First-principles data

Na2TeF6 (P312) by SevenNet-l3i5 (machine-learned potential) => cell volume per atom 15.9 Å^3/atom
L21 Co2GaTa by WC => D(E) averaged from about 0.4 eV below to about 0.4 eV above E_F 0.514 states/eV per atom, spin polarization near E_F -0.22 %, largest single-site spin moment (m_max) 0.957 Bohr magnetons, MAE (positive for easy axis) 0.000 meV per atom, MAE density (easy axis if positive) 0.000 MJ/m³, orbital magnetic moment of the most magnetic element 0.057 Bohr magnetons
cubic AuInSn (#216), gallium replacing indium, 1 in every 8 substituted by DFT (LDA) (remark: doubtful: it includes the strain energy of another functional's geometry) => ΔE_sub 0.14 eV
tetragonal NbTi8 (#139) by PET-OMAD-S (machine-learned potential) (remark: doubtful: it relaxed to a cell whose proportions differ from the given one's by over 8%) => C11 117.9 GPa, C12 119.9 GPa, C13 85.52 GPa, C33 120.1 GPa, C44 41.50 GPa
stannite CdCu2GeS4, silicon replacing germanium, 1 in every 4 substituted by SG4 => ΔE_sub -0.84 eV
wurtzite InP, copper replacing indium, 1 in every 24 substituted by DFT (r2SCAN) => cell parameter a 4.145 Å, c-axis lattice parameter 6.812 Å, mean dopant–neighbour distance over the 4 closest atoms 2.310 Å, atomic volume change ΔΩ/Ω_0 -1.579 %
rhombohedral As4P3SY8 (#166), carbon replacing phosphorus, 1 in every 6 substituted by hybrid DFT (HSE06) => D(E) averaged from about 0.4 eV below to about 0.4 eV above E_F 0.098 states/eV per atom
ScCu2O4 (C2/c), La substituting for Sc, 1 in 4 by DFT (r2SCAN) (remark: doubtful: the cells may differ in a second way, such as a distortion that only some of them made, so their differences needn't come from the stated change) => ΔE_sub -0.02 eV
HfZrSn2Se8 (P-3m1), I substituting for Se (site 2 of 4), 1 in 24 by HSE06+D3(BJ) => calculated energy gap between occupied and unoccupied states 0.000 eV
Ga6As5Sb (Pmm2), neutral As vacancy (site 2 of 3), 24-atom cell, from the pure elements by rMS-RPBEl (remark: doubtful: it includes the strain energy of another functional's geometry) => E_form 2.91 eV
delafossite CuGaO2, chromium replacing copper, doped with 14.3% chromium by PBEsol+DMFT => largest local d moment surviving at long times in the paramagnet 4.611 Bohr magnetons, largest instantaneous d-shell magnetic moment 4.655 Bohr magnetons
orthorhombic-I HfO2(010) surface (#61), thickness t = 15.0 Å by N12 => VBM depth below vacuum 7.02 eV
orthorhombic AlCaGa2(001) surface (#62), thickness t = 5.6 Å by HISS => work function Φ 3.76 eV
FeCo5Ni2 (I4/mmm), (100) surface, 8.7 Å film by WC (remark: doubtful: it includes the strain energy of another functional's geometry) => surface energy per unit area 3.16 J/m²
orthorhombic CrISe (#59), 2D sheet, 3-layer-thick film by hybrid DFT (HSE06) => electron affinity 5.07 eV
rhombohedral HfS2 (#166), 2D sheet, 1L nanosheet by optB88-vdW => cleaving energy 0.41 J/m²
tetragonal Ga8Sn(110) surface (#139), thickness t = 6.1 Å by SevenNet-0 (machine-learned potential) => surface energy per unit area 0.37 J/m²
orthorhombic CoCu2In2 (#69) by hybrid DFT (HSE06) => D(E) averaged from about 0.4 eV below to about 0.4 eV above E_F 0.322 states/eV per atom, spin polarization near E_F -13.45 %, largest single-site spin moment (m_max) 1.986 Bohr magnetons
tetragonal Au4Cu4Ru (#139) by hybrid DFT (HSE06) => D(E) averaged from about 0.4 eV below to about 0.4 eV above E_F 0.347 states/eV per atom, spin polarization near E_F -42.58 %, largest single-site spin moment (m_max) 1.829 Bohr magnetons
rhombohedral Co2Cu5(11-20) surface (#166), thickness t = 3.7 Å by DFT (LDA) => work function Φ 4.43 eV
hexagonal CrMoN4Ta2(11-20) surface (#187), thickness t = 4.2 Å by DFT (PBEsol) => D(E) averaged from about 0.2 eV below to about 0.2 eV above E_F 0.649 states/eV per atom
monoclinic C3N3Nb2Zr4 (#12) by vdW-DF3-opt1 => D(E) averaged from about 0.4 eV below to about 0.4 eV above E_F 0.268 states/eV per atom
beta-NTa2 by rev-vdW-DF2 => D(E) averaged from about 0.4 eV below to about 0.4 eV above E_F 0.375 states/eV per atom
orthorhombic MgSb2Sn2(110) surface (#36), thickness t = 9.1 Å by r2SCAN+SOC => electron affinity 4.04 eV